Calculated properties

## decomposition of adsorbed Al(CH2CHCH2)(C2H5) to adsorbed Al(C2H5) and adsorbed CH2CHCH2 on Al/Ir-terminated IrAl(110)
optB88-vdW//rev-vdW-DF2 results
remark: the same calculation in rev-vdW-DF2 missed its lab check
activation barrier from the adsorbed reactant: 0.29 eV

## the reaction CH3C(CH2)OH* → CH3C(CH)OH* + H* on Al/Co-terminated CoAl(110)
RPBE//rev-vdW-DF2 results
activation barrier from the adsorbed reactant: 0.27 eV
energy of the transition state relative to the gas-phase reactant: -0.12 eV

## dissociation of adsorbed SiFI into SiI* and F* on Si-terminated NbSi2(10-12)
RPBE//rev-vdW-DF2 results
remark: the surface itself rearranges
activation barrier from the adsorbed reactant: 0.45 eV

## cleavage of adsorbed CH2N into adsorbed HCN and one H adatom on the Si-terminated (021) face of TiSi2 in the C49 structure (lattice constants ordered a < c < b)
rev-vdW-DF2 results
remark: this method missed its lab check
activation barrier from the adsorbed reactant: 0.83 eV